Simulation summary

compound  symmetry  case  theory  remark  result  experiment
9R-BaRuO3  R-3m  -  DFT-r2SCAN  -  density 6.89 g/cm³; energy above competing phases -25 meV/atom; cohesive energy 5.41 eV/atom; states at Fermi level 0.19 per eV per atom  -
YPt7Si2  I4/mmm  -  r2SCAN+rVV10  -  volume 16 Å³/atom  -
hexavanadium tridecaoxide (V6O13)  C2/m  double counting: fixed, bands: r2scan, kelvin: 600  r2SCAN+DMFT at 600 K with a fixed double counting, paramagnetic, with an assumed rate for phonons  -  paramagnet's resistivity at 600 K by DMFT 571 μΩ cm  -
monazite-type CaSO4  P21/c  -  DFT-r2SCAN  -  energy of formation -2.4 eV/atom  CaSO4 (anhydrite, Cmcm): formation enthalpy -342.4 kcal/mol, or -2.475 eV/atom (298 K)
LiPbHoSe3  Pnma  -  Meep, on r2SCAN+rVV10 with the gap of HSE06  -  wire-grid extinction ratio at 248 nm 33.6 dB; wire-grid transmittance at 248 nm 47 %  -
ZrFeCo  Imma  -  DFT-r2SCAN  -  density 7.89 g/cm³; energy above competing phases 47 meV/atom; cohesive energy 5.24 eV/atom; states at Fermi level 0.73 per eV per atom  -
SrRh12B6  R-3m  (10-11) facet  DFT-r2SCAN  -  work function 3.7 eV  -
In2MoO6  P42/mnm  -  r2SCANh  -  static permittivity 40  -
ordered SrZr0.75Ti0.25O3  P4/mmm  -  r2SCAN with the gap of HSE06, with independent particles  -  film's extinction coefficient k at 532 nm 0.00; film's refractive index n at 532 nm 2.08  -
pyrochlore Y2Mn2O7  -  (110) facet  r2SCAN+U  may be polar  surface energy 1.6 J/m2  -
SrMg2Au  Cmcm  -  r2SCAN, with independent particles  -  film's extinction coefficient k at 193 nm 1.18; film's refractive index n at 193 nm 0.88; thickness for an optical density of 3 at 193 nm 96 nm  -
Mn2Al  I4/mmm  -  r2SCAN+rVV10  -  width of the hyperbolic range of photon energy 0.00 eV; chroma C* 4; lightness L* 76; redness a* -2; yellowness b* 4; least plasma energy over polarisations 2.83 eV  -
LiBO2  I-42d  -  r2SCANh, of the electrons alone, at long wavelengths  -  birefringence 0.018; refractive index 1.664  -
MgV2O5  Cmcm  -  r2SCAN+U with the gap of HSE06, with independent particles  -  film's extinction coefficient k at 248 nm 0.09; film's refractive index n at 248 nm 2.21  -
Rb2Cd2Si2O7  C2/c  -  DFT-HSE06  -  calculated least direct gap 4.28 eV  -
Ag3MgF6  P21/c  -  DFT-r2SCAN  -  energy of formation -2.0 eV/atom  -
Ti8C3N4  C2/m  -  DFT-r2SCAN  -  energy of formation -1.5 eV/atom  -
ordered Mg0.5Hg0.5SiP2  I-4  -  DD-RSH-CAM with spin-orbit coupling  -  calculated excess of the least direct gap over the band gap by DD-RSH-CAM 0.00 eV  -
calcium scandate (CaSc2O4)  Pnma  -  DFT-HSE06  -  energy of formation -3.5 eV/atom  -
α-molybdenum monoboride  -  -  phonons alone in r2SCAN, at 300 K  -  mean free path of electrons at 300 K in r2SCAN 8.4 nm  -
In2GeS  I-42d  temperature: 300, mass of: S, mass: 79.0  Boltzmann equation in r2SCAN+rVV10, with S's mass set to 79  -  share of the lattice thermal conductivity that is tunnelling between modes at 300 K by the Boltzmann equation in r2SCAN, with one element's mass changed 1.95 %; share of the heat-carrying phonons' scattering that is by four-phonon collisions at 300 K by the Boltzmann equation in r2SCAN, with one element's mass changed 17.5 %; free path beyond which half of the heat is carried at 300 K by the Boltzmann equation in r2SCAN, with one element's mass changed 99.6 nm; lattice thermal conductivity along a at 300 K by the Boltzmann equation in r2SCAN, with one element's mass changed 6.80 W/(m K); lattice thermal conductivity along b at 300 K by the Boltzmann equation in r2SCAN, with one element's mass changed 6.80 W/(m K); lattice thermal conductivity along c at 300 K by the Boltzmann equation in r2SCAN, with one element's mass changed 6.50 W/(m K)  -
Ta2Te4O13  Pc  -  TASK  -  calculated excess of the least direct gap over the band gap in TASK 0.04 eV  -
AgMg2AlSe4  I-42m  -  DFT-r2SCAN  -  density 4.07 g/cm³; energy above competing phases -1 meV/atom; cohesive energy 3.61 eV/atom  -
ordered MgSnAs0.5P1.5  C2  (101) facet  r2SCAN+rVV10  -  surface energy 0.9 J/m2  -